Calculated properties

Compound; Space group; Case; Theory; Remark; Result; measured
cubic TaScPb₂O₆; Fm3̄m, cubic; -; HSE06; -; formation energy -2.39 eV/atom; -
CsCl-type RuSi; -; (2 1 0) slab; r2SCAN; -; work function 4.72 eV; -
Ga₈CuAg₇Se₈S₈; P1, triclinic; (1 2̄ 1) slab; r2SCAN; -; surface energy 0.39 J/m2; -
BaTeO₃; P2₁/m, monoclinic; -; HSE06+D3; -; magnetic moment 0.00 μB/atom; -
OsYNaH₆; F4̄3m, cubic; point defect Ca_Na; a hydrogen-like model (on r²SCAN's band mass); a hydrogen-like estimate; "defect's deepest level by HSE06, from the nearer band edge 0.07 eV; dopant donor level below the conduction-band bottom, by HSE06 0.07 eV"; -
Ga4Sb3As; I-42m; -; r²SCANh; -; volume 27.0 Å³/atom; -
Cs2GeCl6; Fm-3m; -; G0W0 with the Bethe-Salpeter equation (from r²SCAN); -; "computed optical gap by G0W0 and the Bethe-Salpeter equation 3.72 eV; energy of the lowest direct exciton by G0W0 and the Bethe-Salpeter equation 3.72 eV; computed binding energy of the exciton that the optical gap counts 1.30 eV"; -
CuAu-ordered In₀.₅Ga₀.₅Sb; -; point defect Nᵢ; r²SCAN+rVV10, against HSE06's band edges; -; "defect's donor level, below the conduction-band bottom 0.07 eV; defect's acceptor level, above the valence-band top 0.33 eV; defect's deepest level, from the nearer band edge 0.07 eV"; -
Ta₆Ca₄O₁₉; I23, cubic; -; HSE06; -; "computed least direct gap 4.35 eV; computed band gap with spin-orbit coupling 4.36 eV; density 6.46 g/cm³; energy above competing phases 103 meV/atom"; -
CdSbP; C2, monoclinic; -; HSE06 with spin-orbit coupling where it matters, at 300 K; -; density-of-states mass of the holes in HSE06 0.66 mₑ; -
ordered Mg₀.₂₅Cd₀.₇₅O; P4̄3m, cubic; -; HSE06; -; computed least direct gap 1.84 eV; -
Gd6Zn23; Fm-3m; -; r²SCAN+rVV10; -; volume 17.1 Å³/atom; -
β-GeTe; -; -; HSEsol; -; computed band gap 0.33 eV; GeTe (amorphous): optical gap 0.7 eV (amorphous)
PtNi₂Si₄; C2/m, monoclinic; -; r2SCAN; -; bulk modulus 178 GPa; -
CdPo; F4̄3m, cubic; -; HSE06; -; computed least direct gap 0.14 eV; -
ReSc₃Si₃; Pnma, orthorhombic; -; r2SCAN; the magnetic order is undecided; "largest atomic moment 0.22 μB; magnetisation 0.03 T; size of the spin polarisation at Fermi level 16 %; lead of parallel spins over the best other order 0.0 meV per magnetic atom"; -
Bi₄GeTe₇; P3̄m1, trigonal; -; r²SCAN+rVV10; -; "density 7.44 g/cm³; energy above competing phases 11 meV/atom; cohesive energy 2.87 eV/atom"; density 7.61 g/cm³ (hexagonal)
Ba₃GeCl₂; Immm, orthorhombic; -; r²SCANh; -; formation energy -1.80 eV/atom; -
Nd₃S₂Br₅; Pnma, orthorhombic; -; r²SCAN+rVV10; -; "density 5.37 g/cm³; energy above competing phases -1 meV/atom"; -
Mg₃₀YNaO₃₂; P4/mmm, tetragonal; (1 0 0) slab; r2SCAN; may be polar; surface energy 1.13 J/m2; -
HfS₃; P2₁/m, monoclinic; -; the study of doping limits (r²SCAN+rVV10, against HSE06's band edges); -; "n-type doping limit below the conduction-band bottom -0.25 eV; p-type doping limit above the valence-band top -0.49 eV"; -
Han purple (CuBaSi₂O₆); I4/mmm, tetragonal; (0 0 1) slab; r2SCAN; -; adsorption energy of whole H2 in r2SCAN -0.11 eV; -
Bi₂LaLi; P4/nmm, tetragonal; point defect V_La[0]; r²SCANh; -; change of the net moment by a vacancy 0.00 μB; -
Ti7O13; P-1; -; r2SCAN; the magnetic order is undecided; "largest atomic moment 0.38 μB; magnetisation 0.06 T; size of the spin polarisation at Fermi level 90 %; lead of parallel spins over the best other order -1 meV per magnetic atom"; -
N-wollastonite (YSiO₂N); C2/c, monoclinic; -; r2SCAN; -; "shear modulus 69 GPa; Young's modulus 175 GPa"; -
AgNiLu₂; P4/mmm, tetragonal; -; r2SCAN; -; formation energy -0.36 eV/atom; -
Cu3NbTe4; I-42m; -; HSE06; -; computed band gap 0.40 eV; -
TaZrSi; Pnma, orthorhombic; -; PBEsol; -; "shear modulus 96 GPa; Young's modulus 242 GPa"; -
Bi₂Sr₄O; I4mm, tetragonal; point defect I_O; a hydrogen-like model (on r²SCAN+rVV10's band mass); a hydrogen-like estimate; "defect's donor level, below the conduction-band bottom 0.01 eV; defect's deepest level, from the nearer band edge 0.01 eV"; -
In₂ZnCu₂S₅; Cm, monoclinic; -; a fit to the RPA's screening (on r²SCAN's bands); -; inverse range of the screening 1.24 Å⁻¹; -
YCu2P2; P-3m1; -; r2SCAN; -; "density 5.49 g/cm³; energy above competing phases -7 meV/atom; cohesive energy 4.57 eV/atom; states at Fermi level 0.46 per eV per atom"; -
Ga₈Ir₃Lu₃; Immm, orthorhombic; (0 0 1) slab; r2SCAN; -; surface energy 1.19 J/m2; -